1. pristine copper (111) substrate, surface Cu atom (bonded to H and 9 Cu, and to Ge of the adsorbate; 0.1 Å above the adsorbate-free surface's top heavy atom; one of 2 alike) beside intact adsorbed GeH2, coverage 1.14 × 10¹⁴ cm⁻²: r2SCAN ΔSCF on r2SCAN+rVV10 geometries (remark: its lab check passed, but had no case like this; at best metastable, as a reacted form is lower) Fermi-referenced Cu 2p3/2 XPS binding energy calibrated to a single measured peak 932.94 eV, EB(Cu 2p3/2) − EB(substrate Cu 2p3/2) 0.14 eV, Cu 2p3/2 CLS in the initial-state approximation, relative to the substrate peak 0.23 eV, final-state term of ΔEB(Cu 2p3/2) relative to the substrate peak -0.09 eV